Simulation summary

Within PBEsol on HSE06 geometries, the complex formed by Ga incorporated on the Si sublattice and Sc incorporated on the Si sublattice in 4H-SiC in P63mc (4H polytype, charge -1, spin 1/2, on the hexagonal site of Si and the quasi-cubic site of Si, about Cs symmetry, nucleus: Sc with 4 C at 2.10 to 2.17 Å, part of the defect, 2.12 Å from the atom with the most spin) is found to have a net spin on the atom (in its Voronoi cell) of 0.101 electrons.